Simulation summary

According to BEEF-vdW, NbWC (space group P3m1) has a formation energy of -0.32 eV per atom.

At the vdW-DF-cx level, Ti4IrCu3 (space group P4mm) (remark: doubtful: it includes the strain energy of another functional's geometry) shows a formation energy of -0.27 eV per atom.

According to SevenNet-l3i5 (machine-learned potential), Cr<sub>2</sub>Rh (space group Fd-3m) has a formation energy of -0.17 eV per atom.

At the HSE06 level, Sc<sub>2</sub>S<sub>2</sub>Te (space group Immm) shows a formation energy of -1.89 eV per atom.

At the r²SCAN+rVV10 level, BaSrAl<sub>4</sub>S<sub>4</sub>Se<sub>4</sub> (space group C222) (remark: doubtful: it includes the strain energy of another functional's geometry) shows a formation energy of -1.62 eV per atom.

At the PBEsol level, RhCu<sub>2</sub>Al (space group F-43m) shows a formation energy of -0.38 eV per atom.

As measured, GaAsO4 (P3121) has a formation enthalpy of -240.6 kcal/mol (298 K). At the RPA@r²SCAN level, gallium(III) arsenate (GaAsO<sub>4</sub>) (space group Cmmm) shows a formation energy of -1.73 eV per atom.

According to MACE-MPA-0 (machine-learned potential), HfW<sub>2</sub>N (space group P4/nmm) has a formation energy of -0.80 eV per atom.

According to r²SCAN+rVV10, Al<sub>3</sub>InSi<sub>2</sub>O<sub>10</sub> (space group Pnn2) has a formation energy of -2.97 eV per atom.

According to HSE06, potassium bismuth disulfide (KBiS<sub>2</sub>) (space group P-3m1) has a formation energy of -0.78 eV per atom.

At the LDA level, SrHfSb (space group I4/mmm) (remark: doubtful: it includes the strain energy of another functional's geometry) shows a formation energy of -0.63 eV per atom.

According to optB86b-vdW, TaAgAl (space group P4/nmm) has a formation energy of -0.06 eV per atom.